Simulation summary

We ran rev-vdW-DF2 on W₃MoSe₆Te₂ in P3m1 (+1.5% (0001) biaxial strain) and found that its hole effective mass (harmonic mean over directions) is 0.828 mₑ. We ran PBE+D3(BJ) on SnSiO4 in C2 (+2.4% biaxial strain in the (010) plane, other dimensions held) and found that its hole effective mass (harmonic mean over directions) is 4.481 mₑ and its mean in-plane stress (negative in compression) is 1.491 GPa. When 2H-SnS₂ in P3̄m1 (+1.6% biaxial strain in (0001), no Poisson relaxation) is calculated with PBE+D3(BJ), the hole effective mass (harmonic mean over directions) is 0.470 mₑ, the total energy per atom referenced to zero strain is 5.492 meV/atom and the mean in-plane stress (negative in compression) is 2.353 GPa. We ran rSCAN on Li3PS2Se2 in Fmm2 and found that its hole effective mass (harmonic mean over directions) is 1.483 mₑ. We ran LDA on KAgBr2 in P-3m1 and found that its hole effective mass (harmonic mean over directions) is 0.901 mₑ. When CSi₉ in I4̄ is calculated with revPBE, the hole effective mass (harmonic mean over directions) is 0.347 mₑ. When bayerite H3AlO3 in P21/c (-3% biaxial strain in the (100) plane, other dimensions held) is calculated with PBE+D3, the hole effective mass (harmonic mean over directions) is 1.329 mₑ. We ran PBE on Na₃LiS₄ in P3̄m1 (+1.2% (0001) biaxial strain) (remark: doubtful) and found that its hole effective mass (harmonic mean over directions) is 1.270 mₑ. We ran optB88-vdW on elpasolite Cs₂LiYCl₆ ([110] axis strained uniaxially by +2%) (remark: doubtful) and found that its hole effective mass (harmonic mean over directions) is 1.582 mₑ. We ran PBE on HfGeO₄ in P4/nbm (remark: doubtful) and found that its hole effective mass (harmonic mean over directions) is 1.983 mₑ. When Ta₂O₅ in Pmm2 (+1.6% biaxial strain in (001), no Poisson relaxation) is calculated with LDA, the hole effective mass (harmonic mean over directions) is 1.832 mₑ, the total energy per atom referenced to zero strain is 9.001 meV/atom and the mean in-plane stress (negative in compression) is 7.691 GPa. We ran PBE on SiO₂ in I4/mmm (pressurized to 9 GPa) (remark: doubtful) and found that its hole effective mass (harmonic mean over directions) is 1.779 mₑ. We ran PBE on Ge₃Si₃N₈ in P6̄ (-1% (0001) biaxial strain) (remark: doubtful) and found that its hole effective mass (harmonic mean over directions) is 1.458 mₑ. We ran SCAN on SrBaHf2O6 in Fm-3m (remark: doubtful) and found that its hole effective mass (harmonic mean over directions) is 1.248 mₑ. When tetragonal BaO₂ is calculated with r²SCAN, the hole effective mass (harmonic mean over directions) is 2.805 mₑ. When Mg₂SSe in R3̄m (-1.2% (112̄0) biaxial strain) is calculated with PBEsol, the hole effective mass (harmonic mean over directions) is 0.397 mₑ, the total energy per atom referenced to zero strain is 2.626 meV/atom and the mean in-plane stress (negative in compression) is -1.898 GPa. When Pb2TiSnO6 in Amm2 (+3.6% shear strain between [010] and [001]) is calculated with TPSS (remark: doubtful: the cells may differ in a second way, such as a distortion that only some of them made, so their differences needn't come from the stated change), the hole effective mass (harmonic mean over directions) is 0.781 mₑ. When Cs2Sn2Cl3Br3 in P4mm (+0.8% biaxial strain in the (110) plane) is calculated with LDA, the hole effective mass (harmonic mean over directions) is 0.180 mₑ. When BaCaF₄ in R3̄m (-0.75% (112̄0) biaxial strain) is calculated with PBEsol (remark: doubtful), the hole effective mass (harmonic mean over directions) is 3.394 mₑ. We ran PBE on Ga5P2As3 in I-4m2 (-1% uniaxial strain along [100]) and found that its hole effective mass (harmonic mean over directions) is 0.110 mₑ, its total energy per atom referenced to zero strain is 0.907 meV/atom and its uniaxial stress (tension positive) is -1.177 GPa. When PbMgS₂ in R3m is calculated with GLLB-SC (remark: doubtful), the hole effective mass (harmonic mean over directions) is 0.834 mₑ. We ran PBEsol on GeSi3O8 in P2/m (on the lattice of SnSi3O8) and found that its hole effective mass (harmonic mean over directions) is 1.334 mₑ. We ran PBE on HfSi5C6 in P3m1 and found that its hole effective mass (harmonic mean over directions) is 0.798 mₑ. We ran PBE on BaPbHf₂O₆ in P4/mmm (-3% biaxial strain in (001), no Poisson relaxation) (remark: doubtful) and found that its hole effective mass (harmonic mean over directions) is 0.742 mₑ. When WMoS2Se2 in P3m1 (-1% uniaxial strain along [11-20]) is calculated with PBE+D3(BJ), the hole effective mass (harmonic mean over directions) is 0.778 mₑ, the total energy per atom referenced to zero strain is 1.294 meV/atom and the uniaxial stress (tension positive) is -2.158 GPa. When WMoS₄ in Cm (-1.2% (100) biaxial strain) is calculated with r2SCAN+D3(BJ), the hole effective mass (harmonic mean over directions) is 0.738 mₑ, the total energy per atom referenced to zero strain is 5.148 meV/atom and the mean in-plane stress (negative in compression) is -3.766 GPa. We ran PBE on Ba₂TiSnO₆ in P4mm (-0.5% (001) biaxial strain) (remark: doubtful) and found that its hole effective mass (harmonic mean over directions) is 1.135 mₑ. When CaSnCl4 in P4/nmm is calculated with LDA, the hole effective mass (harmonic mean over directions) is 1.431 mₑ. When cotunnite (PbCl₂) in Pnma (+3.6% (010) biaxial strain) is calculated with PBEsol (remark: doubtful), the hole effective mass (harmonic mean over directions) is 2.105 mₑ. We ran vdW-DF on loellingite FeAs₂ (remark: doubtful: the gap is so narrow that the bands may be inverted) and found that its hole effective mass (harmonic mean over directions) is 1.610 mₑ. When Sc₃In₂AlN₆ in C2/m (+3% (001) biaxial strain) is calculated with PBE, the hole effective mass (harmonic mean over directions) is 0.600 mₑ, the total energy per atom referenced to zero strain is 24.30 meV/atom and the mean in-plane stress (negative in compression) is 10.94 GPa. We ran GLLB-SC on Zn₂Sn₂P₃As in C2 and found that its hole effective mass (harmonic mean over directions) is 0.187 mₑ.